Relaxed structures from a DFT study of the reaction N-ZrCl3* + NH3 + NH3 → N-ZrCl2(NH2)* + NH3·HCl (co-reactant's ligand exchange; following N-H* + ZrCl4 → N-ZrCl3* + HCl; the grafted Zr is bonded to one N and three NH2 of the surface) on β-Si3N4(0001) with 6.0 NH2 and 6.0 NH per nm²

They can include metastable forms and reference structures, such as a clean host or a free molecule. Learned potentials proposed many of the starting structures, and made any amorphous part.

A slab (Cl2H46N70Si45Zr), relaxed in r2SCAN+rVV10 with the first 60 atoms held:
164
Lattice="13.1581 0 0 -6.5791 11.3953 0 0 0 27.5" pbc="T T F"
H 10.907 0.976 6
H 6.859 1.361 6
H 1.971 1.461 6
H 4.328 4.775 6
H 0.28 5.159 6
H 8.55 5.26 6
H -2.251 8.573 6
H 6.859 8.958 6
H 1.971 9.058 6
H 4.546 1.866 6.36
H -0.657 2.727 6.36
H 9.268 3.005 6.359
H -2.033 5.664 6.36
H 5.922 6.525 6.36
H 2.69 6.803 6.359
H 4.546 9.463 6.36
H -0.657 10.323 6.36
H -3.89 10.602 6.359
N 8.772 0 7.197
Si 10.487 0.212 7.197
Si 7.731 1.378 7.197
Si 1.52 2.207 7.197
N -0.203 2.392 7.197
N 4.609 2.426 7.197
N 8.752 2.779 7.197
N 2.193 3.798 7.197
Si 3.908 4.011 7.197
Si 1.152 5.177 7.197
Si 8.099 6.006 7.197
N -1.97 6.225 7.197
N 6.376 6.19 7.197
N 2.173 6.577 7.197
N -4.386 7.597 7.197
Si -2.672 7.809 7.197
Si 7.731 8.975 7.197
Si 1.52 9.804 7.197
N -0.203 9.989 7.197
N 4.609 10.023 7.197
N -4.406 10.375 7.197
N 4.386 0 8.649
N 10.985 1.02 8.649
N 1.97 1.372 8.649
N 6.782 1.406 8.649
Si 5.059 1.591 8.649
Si -1.152 2.42 8.649
Si 9.251 3.586 8.649
N -2.193 3.798 8.649
N 4.406 4.818 8.649
N 0.203 5.205 8.649
N 8.549 5.171 8.649
Si -1.52 5.39 8.649
Si 5.427 6.218 8.649
Si 2.672 7.384 8.649
N 4.386 7.597 8.649
N -2.173 8.617 8.649
N 1.97 8.969 8.649
N 6.782 9.003 8.649
Si 5.059 9.188 8.649
Si -1.152 10.017 8.649
Si -3.908 11.183 8.649
N 8.774 0.004 10.112
Si 10.495 0.203 10.1
Si 7.738 1.389 10.099
Si 1.508 2.209 10.108
N -0.219 2.403 10.098
N 4.615 2.413 10.099
N 8.757 2.795 10.1
N 2.191 3.799 10.125
Si 3.911 3.999 10.103
Si 1.155 5.186 10.103
Si 8.085 6.005 10.101
N -1.957 6.22 10.103
N 6.36 6.179 10.096
N 2.185 6.581 10.092
N -4.385 7.593 10.115
Si -2.669 7.804 10.095
Si 7.736 8.978 10.096
Si 1.508 9.81 10.082
N -0.217 9.99 10.103
N 4.618 10.011 10.094
N -4.403 10.385 10.098
N 10.997 1.013 11.548
Si 2.676 7.39 11.548
N -2.2 8.633 11.542
N 2.005 8.974 11.509
N 6.784 8.958 11.534
Si 5.076 9.166 11.541
N 1.958 1.389 11.571
N 6.787 1.397 11.552
Si 5.067 1.575 11.555
Si -1.17 2.428 11.558
Si 9.237 3.605 11.567
N 4.414 4.787 11.563
N 0.215 5.23 11.563
N 8.531 5.179 11.558
Si -1.502 5.412 11.579
Si 5.421 6.191 11.561
Si -1.144 10.012 11.593
Si -3.917 11.197 11.559
N -2.197 11.393 11.639
N -2.202 3.821 11.67
N 4.39 7.58 11.652
N 8.722 2.727 12.948
Si 1.529 9.821 12.922
N 4.602 10.057 12.923
N -4.463 10.35 12.941
Si 10.494 0.226 13.006
Si 7.732 1.331 12.997
Si 1.506 2.231 13.026
N -0.185 2.441 12.953
N 4.572 2.438 12.954
Si 3.9 4.015 13.03
Si 1.152 5.173 13.024
Si 8.112 6.008 13.019
N 6.416 6.194 12.951
N -1.987 6.308 12.977
N 2.168 6.551 12.951
Si -2.706 7.855 12.984
Si 7.702 8.966 13.006
N -0.159 9.956 12.974
N 2.197 3.806 13.143
N 8.756 7.604 13.141
N 2.219 11.382 13.083
H 9.478 2.676 13.632
H -0.512 3.148 13.612
H 2.928 6.49 13.629
H 6.057 6.844 13.646
H 4.338 1.807 13.715
H -2.411 5.673 13.655
H 4.39 9.436 13.695
H -4.639 11.036 13.693
H -2.944 9.701 14.177
N 10.856 1.102 14.441
N 4.324 4.905 14.446
N 0.166 5.078 14.438
N 8.706 5.206 14.428
N -2.313 8.907 14.366
N 6.738 8.918 14.442
N 6.825 1.144 14.474
N 1.79 1.313 14.458
N 1.784 9.095 14.48
H 11.801 1.393 14.629
H 6.07 1.795 14.648
H 8.403 4.256 14.585
H 5.306 5.073 14.609
H -0.422 5.874 14.637
H 1.662 8.094 14.568
H 6.192 9.741 14.655
H 2.665 1.266 14.967
H 1.021 1.275 15.109
H 2.461 9.449 15.141
Zr -0.399 10.05 15.114
H -2.683 8.511 15.228
H 10.357 0.825 15.277
H 7.439 1.164 15.289
H 3.873 4.57 15.288
H 0.674 4.797 15.267
H 8.649 5.747 15.28
H 7.261 8.634 15.26
Cl 4.352 0.123 16.036
H -1.035 7.51 16.223
N -0.507 8.367 16.315
Cl 1.207 10.885 16.924
H 0.065 8.306 17.148

A slab (Cl2H46N70Si45Zr), relaxed in r2SCAN+rVV10 with the first 60 atoms held:
164
Lattice="13.1581 0 0 -6.5791 11.3953 0 0 0 27.5" pbc="T T F"
H 10.907 0.976 6
H 6.859 1.361 6
H 1.971 1.461 6
H 4.328 4.775 6
H 0.28 5.159 6
H 8.55 5.26 6
H -2.251 8.573 6
H 6.859 8.958 6
H 1.971 9.058 6
H 4.546 1.866 6.36
H -0.657 2.727 6.36
H 9.268 3.005 6.359
H -2.033 5.664 6.36
H 5.922 6.525 6.36
H 2.69 6.803 6.359
H 4.546 9.463 6.36
H -0.657 10.323 6.36
H -3.89 10.602 6.359
N 8.772 0 7.197
Si 10.487 0.212 7.197
Si 7.731 1.378 7.197
Si 1.52 2.207 7.197
N -0.203 2.392 7.197
N 4.609 2.426 7.197
N 8.752 2.779 7.197
N 2.193 3.798 7.197
Si 3.908 4.011 7.197
Si 1.152 5.177 7.197
Si 8.099 6.006 7.197
N -1.97 6.225 7.197
N 6.376 6.19 7.197
N 2.173 6.577 7.197
N -4.386 7.597 7.197
Si -2.672 7.809 7.197
Si 7.731 8.975 7.197
Si 1.52 9.804 7.197
N -0.203 9.989 7.197
N 4.609 10.023 7.197
N -4.406 10.375 7.197
N 4.386 0 8.649
N 10.985 1.02 8.649
N 1.97 1.372 8.649
N 6.782 1.406 8.649
Si 5.059 1.591 8.649
Si -1.152 2.42 8.649
Si 9.251 3.586 8.649
N -2.193 3.798 8.649
N 4.406 4.818 8.649
N 0.203 5.205 8.649
N 8.549 5.171 8.649
Si -1.52 5.39 8.649
Si 5.427 6.218 8.649
Si 2.672 7.384 8.649
N 4.386 7.597 8.649
N -2.173 8.617 8.649
N 1.97 8.969 8.649
N 6.782 9.003 8.649
Si 5.059 9.188 8.649
Si -1.152 10.017 8.649
Si -3.908 11.183 8.649
N 8.772 0.002 10.116
Si 10.492 0.2 10.102
Si 7.737 1.388 10.094
Si 1.502 2.209 10.101
N -0.222 2.397 10.098
N 4.611 2.415 10.09
N 8.755 2.793 10.098
N 2.191 3.798 10.128
Si 3.91 4.001 10.101
Si 1.156 5.186 10.103
Si 8.089 6.005 10.104
N -1.961 6.213 10.099
N 6.363 6.189 10.095
N 2.188 6.581 10.092
N -4.38 7.596 10.128
Si -2.66 7.804 10.104
Si 7.741 8.982 10.101
Si 1.503 9.808 10.087
N -0.221 9.995 10.106
N 4.622 10.01 10.098
N -4.402 10.389 10.097
N 6.779 1.407 11.538
Si 5.061 1.585 11.545
Si 2.68 7.391 11.547
N 1.991 8.969 11.517
N 4.377 0.005 11.647
N 10.99 1 11.555
N 1.947 1.381 11.559
Si -1.174 2.408 11.558
Si 9.23 3.594 11.57
N 4.414 4.798 11.556
N 0.213 5.217 11.558
N 8.529 5.173 11.56
Si -1.507 5.383 11.561
Si 5.424 6.2 11.559
N -2.171 8.617 11.559
N 6.805 9.01 11.558
Si 5.085 9.179 11.554
Si -1.142 10.02 11.603
Si -3.914 11.203 11.553
N 10.951 3.797 11.661
N 4.398 7.591 11.653
N -0.178 2.413 12.944
N 4.539 2.442 12.937
N 6.426 6.206 12.944
N -2.001 6.259 12.947
N 2.171 6.536 12.938
Si 1.525 9.806 12.944
N 4.595 10.056 12.94
N -4.412 10.333 12.942
Si 10.487 0.225 13.024
Si 7.717 1.315 12.983
Si 1.514 2.223 13.012
N 8.711 2.711 12.952
Si 3.89 4.03 13.019
Si 1.138 5.172 13.026
Si 8.12 6.004 13.026
Si -2.685 7.819 12.995
Si 7.726 8.962 13.026
N -0.157 10.019 12.982
N 2.208 11.375 13.107
N 2.187 3.804 13.168
N -4.387 7.599 13.158
H 4.038 1.813 13.564
H 9.471 2.654 13.633
H -0.524 3.076 13.638
H -2.42 5.627 13.63
H 2.922 6.487 13.627
H 6.064 6.853 13.641
H 4.348 9.427 13.695
H -3.799 10.52 13.729
H 5.883 1.817 14.323
N 6.68 1.188 14.394
N 4.329 4.927 14.425
N 0.159 5.088 14.443
N 8.703 5.194 14.428
N 10.844 1.104 14.455
N 2.055 1.416 14.451
N -2.131 8.601 14.474
N 6.759 8.904 14.455
N 1.764 9.045 14.483
H 8.403 4.248 14.608
H 5.312 5.096 14.585
H -0.479 5.848 14.625
H 1.632 8.044 14.553
H 1.632 0.522 14.659
H 11.796 1.333 14.692
H 6.18 9.699 14.681
H -2.886 9.041 14.992
H -1.77 7.891 15.112
Zr -0.402 10.259 15.108
H 2.413 9.392 15.176
H 10.29 0.85 15.266
H 7.188 1.398 15.254
H 1.993 2.016 15.265
H 3.871 4.631 15.276
H 0.668 4.861 15.286
H 8.741 5.741 15.276
H 7.23 8.554 15.278
H 3.995 0.62 15.505
N -2.081 11.204 15.843
H -2.463 10.941 16.745
Cl 1.415 11.215 16.68
Cl -0.406 8.447 16.858

A slab (Cl2H46N70Si45Zr), relaxed in r2SCAN+rVV10 with the first 60 atoms held:
164
Lattice="13.1581 0 0 -6.5791 11.3953 0 0 0 27.5" pbc="T T F"
H 10.907 0.976 6
H 6.859 1.361 6
H 1.971 1.461 6
H 4.328 4.775 6
H 0.28 5.159 6
H 8.55 5.26 6
H -2.251 8.573 6
H 6.859 8.958 6
H 1.971 9.058 6
H 4.546 1.866 6.36
H -0.657 2.727 6.36
H 9.268 3.005 6.359
H -2.033 5.664 6.36
H 5.922 6.525 6.36
H 2.69 6.803 6.359
H 4.546 9.463 6.36
H -0.657 10.323 6.36
H -3.89 10.602 6.359
N 8.772 0 7.197
Si 10.487 0.212 7.197
Si 7.731 1.378 7.197
Si 1.52 2.207 7.197
N -0.203 2.392 7.197
N 4.609 2.426 7.197
N 8.752 2.779 7.197
N 2.193 3.798 7.197
Si 3.908 4.011 7.197
Si 1.152 5.177 7.197
Si 8.099 6.006 7.197
N -1.97 6.225 7.197
N 6.376 6.19 7.197
N 2.173 6.577 7.197
N -4.386 7.597 7.197
Si -2.672 7.809 7.197
Si 7.731 8.975 7.197
Si 1.52 9.804 7.197
N -0.203 9.989 7.197
N 4.609 10.023 7.197
N -4.406 10.375 7.197
N 4.386 0 8.649
N 10.985 1.02 8.649
N 1.97 1.372 8.649
N 6.782 1.406 8.649
Si 5.059 1.591 8.649
Si -1.152 2.42 8.649
Si 9.251 3.586 8.649
N -2.193 3.798 8.649
N 4.406 4.818 8.649
N 0.203 5.205 8.649
N 8.549 5.171 8.649
Si -1.52 5.39 8.649
Si 5.427 6.218 8.649
Si 2.672 7.384 8.649
N 4.386 7.597 8.649
N -2.173 8.617 8.649
N 1.97 8.969 8.649
N 6.782 9.003 8.649
Si 5.059 9.188 8.649
Si -1.152 10.017 8.649
Si -3.908 11.183 8.649
N 8.771 0.003 10.113
Si 10.492 0.202 10.1
Si 7.736 1.389 10.097
Si 1.503 2.209 10.103
N -0.222 2.4 10.095
N 4.614 2.413 10.094
N 8.754 2.795 10.101
N 2.191 3.797 10.125
Si 3.91 3.998 10.101
Si 1.156 5.184 10.104
Si 8.088 6.005 10.104
N -1.959 6.216 10.1
N 6.362 6.186 10.095
N 2.187 6.58 10.092
N -4.383 7.595 10.125
Si -2.663 7.803 10.101
Si 7.741 8.984 10.1
Si 1.506 9.809 10.082
N -0.22 9.989 10.108
N 4.622 10.012 10.097
N -4.401 10.39 10.098
N 10.986 1.009 11.549
N 6.782 1.399 11.546
Si 2.684 7.388 11.546
N 2.01 8.973 11.507
Si 5.084 9.177 11.55
N 1.946 1.384 11.56
Si 5.063 1.583 11.554
Si -1.174 2.417 11.554
Si 9.231 3.599 11.571
N 4.413 4.795 11.557
N 0.216 5.219 11.56
N 8.528 5.176 11.561
Si -1.503 5.393 11.567
Si 5.424 6.195 11.559
N -2.186 8.621 11.553
N 6.802 9.004 11.554
Si -1.146 10.009 11.601
Si -3.914 11.207 11.556
N 4.382 0 11.655
N 10.951 3.807 11.663
N 4.399 7.588 11.653
N -0.18 2.414 12.937
N 4.554 2.44 12.949
N 6.422 6.199 12.946
N -1.99 6.285 12.948
N 2.166 6.549 12.945
Si 1.543 9.816 12.921
N 4.597 10.061 12.93
N -4.42 10.33 12.937
Si 10.492 0.231 13.016
Si 7.717 1.325 12.994
Si 1.512 2.222 13.024
N 8.71 2.721 12.956
Si 3.892 4.022 13.021
Si 1.141 5.173 13.031
Si 8.117 6.001 13.029
Si -2.703 7.831 12.99
Si 7.718 8.965 13.023
N -0.148 9.956 12.978
N 2.212 11.385 13.097
N 2.188 3.805 13.159
N 8.759 7.599 13.162
H 4.084 1.804 13.595
H 9.466 2.675 13.64
H -0.538 3.055 13.644
H 2.924 6.484 13.625
H 6.054 6.838 13.647
H -2.341 5.655 13.667
H 4.422 9.445 13.714
H -3.834 10.545 13.737
N 6.719 1.155 14.427
N 2.025 1.43 14.446
H 5.913 1.774 14.425
N 4.322 4.927 14.428
N 8.694 5.196 14.437
N 10.859 1.096 14.454
N 0.174 5.098 14.456
H 1.654 8.08 14.544
N -2.191 8.646 14.476
N 6.753 8.92 14.459
N 1.779 9.085 14.483
H 8.384 4.254 14.621
H 5.306 5.079 14.597
H 1.698 0.522 14.728
H 11.815 1.318 14.685
H -0.329 5.927 14.743
H 6.226 9.749 14.695
H -1.674 7.958 15.038
H -2.985 8.933 15.04
H 2.483 9.42 15.127
Zr -0.37 10.133 15.093
H 2.343 1.967 15.236
H 10.314 0.843 15.269
H 7.255 1.325 15.279
H 3.858 4.623 15.273
H 0.67 4.718 15.252
H 8.72 5.749 15.281
H 7.24 8.573 15.274
Cl -2.309 11.237 16.147
N -0.266 8.372 16.307
H 0.6 8.259 16.823
Cl 1.312 11.088 16.797
H -1.001 8.297 17.008

A slab (Cl2H46N70Si45Zr), relaxed in r2SCAN+rVV10 with the first 60 atoms held:
164
Lattice="13.1581 0 0 -6.5791 11.3953 0 0 0 27.5" pbc="T T F"
H 10.907 0.976 6
H 6.859 1.361 6
H 1.971 1.461 6
H 4.328 4.775 6
H 0.28 5.159 6
H 8.55 5.26 6
H -2.251 8.573 6
H 6.859 8.958 6
H 1.971 9.058 6
H 4.546 1.866 6.36
H -0.657 2.727 6.36
H 9.268 3.005 6.359
H -2.033 5.664 6.36
H 5.922 6.525 6.36
H 2.69 6.803 6.359
H 4.546 9.463 6.36
H -0.657 10.323 6.36
H -3.89 10.602 6.359
N 8.772 0 7.197
Si 10.487 0.212 7.197
Si 7.731 1.378 7.197
Si 1.52 2.207 7.197
N -0.203 2.392 7.197
N 4.609 2.426 7.197
N 8.752 2.779 7.197
N 2.193 3.798 7.197
Si 3.908 4.011 7.197
Si 1.152 5.177 7.197
Si 8.099 6.006 7.197
N -1.97 6.225 7.197
N 6.376 6.19 7.197
N 2.173 6.577 7.197
N -4.386 7.597 7.197
Si -2.672 7.809 7.197
Si 7.731 8.975 7.197
Si 1.52 9.804 7.197
N -0.203 9.989 7.197
N 4.609 10.023 7.197
N -4.406 10.375 7.197
N 4.386 0 8.649
N 10.985 1.02 8.649
N 1.97 1.372 8.649
N 6.782 1.406 8.649
Si 5.059 1.591 8.649
Si -1.152 2.42 8.649
Si 9.251 3.586 8.649
N -2.193 3.798 8.649
N 4.406 4.818 8.649
N 0.203 5.205 8.649
N 8.549 5.171 8.649
Si -1.52 5.39 8.649
Si 5.427 6.218 8.649
Si 2.672 7.384 8.649
N 4.386 7.597 8.649
N -2.173 8.617 8.649
N 1.97 8.969 8.649
N 6.782 9.003 8.649
Si 5.059 9.188 8.649
Si -1.152 10.017 8.649
Si -3.908 11.183 8.649
N 8.776 0.005 10.115
Si 10.497 0.205 10.102
Si 7.74 1.39 10.095
Si 1.508 2.209 10.107
N -0.219 2.401 10.101
N 4.614 2.415 10.096
N 8.76 2.795 10.102
N 2.19 3.799 10.125
Si 3.91 4 10.102
Si 1.154 5.186 10.106
Si 8.085 6.003 10.101
N -1.957 6.22 10.104
N 6.36 6.177 10.096
N 2.183 6.582 10.092
N 8.774 7.591 10.115
Si -2.669 7.803 10.094
Si 7.735 8.975 10.094
Si 1.51 9.811 10.085
N -0.215 9.993 10.1
N 4.616 10.011 10.094
N -4.405 10.383 10.097
N 6.784 1.395 11.545
N -2.203 8.642 11.537
N 6.777 8.948 11.528
N 2.003 8.974 11.515
Si 5.071 9.163 11.54
N 4.377 0.001 11.639
N 11 1.014 11.552
N 1.962 1.388 11.571
Si 5.064 1.58 11.55
Si -1.163 2.427 11.569
Si 9.24 3.604 11.571
N 4.411 4.789 11.561
N 0.215 5.226 11.564
N 8.535 5.178 11.556
Si -1.502 5.414 11.582
Si 5.421 6.191 11.561
Si 2.673 7.388 11.55
Si -1.146 10.02 11.583
Si -3.922 11.193 11.558
N -2.198 3.82 11.68
N 4.387 7.578 11.654
N 4.57 2.445 12.949
N 6.421 6.184 12.948
Si 1.536 9.815 12.938
N 4.601 10.055 12.923
N -4.49 10.353 12.938
Si 10.497 0.225 13.01
Si 7.731 1.325 12.985
Si 1.524 2.229 13.025
N -0.171 2.437 12.965
N 8.714 2.725 12.951
Si 3.895 4.023 13.03
Si 1.142 5.18 13.034
Si 8.118 6.005 13.02
N -1.975 6.324 12.972
N 2.157 6.557 12.953
Si -2.706 7.862 12.979
Si 7.691 8.954 12.998
N -0.156 9.973 12.963
N 2.193 3.813 13.147
N 8.757 7.604 13.131
N 2.22 11.383 13.09
H 9.467 2.678 13.639
H -0.501 3.149 13.619
H 2.908 6.514 13.641
H 4.31 1.803 13.692
H -2.344 5.695 13.684
H 6.054 6.82 13.653
H 4.388 9.434 13.694
H -4.726 11.039 13.672
H -3.056 9.681 14.176
N 6.782 1.141 14.446
N 10.866 1.099 14.443
N 4.321 4.911 14.444
N 8.712 5.215 14.429
N -2.359 8.941 14.353
N 6.734 8.904 14.437
N 1.859 1.294 14.452
H 6.026 1.808 14.548
N 0.165 5.081 14.451
N 1.786 9.115 14.502
H 11.82 1.359 14.635
H 8.41 4.276 14.634
H 5.299 5.073 14.633
H 1.648 8.122 14.641
H -0.372 5.897 14.718
H 6.198 9.726 14.673
H 2.799 1.107 14.801
Zr -0.48 10.134 15.053
H 1.265 1.535 15.234
H -2.631 8.468 15.213
H 7.24 8.573 15.248
H 2.434 9.499 15.175
H 10.359 0.832 15.277
H 7.376 1.21 15.274
H 3.824 4.641 15.281
H 0.683 4.759 15.259
H 8.783 5.775 15.266
N -2.097 11.341 15.723
H -2.928 10.894 16.099
H 4.749 0.653 16.402
Cl -0.495 8.008 16.406
Cl 1.031 11.02 16.924
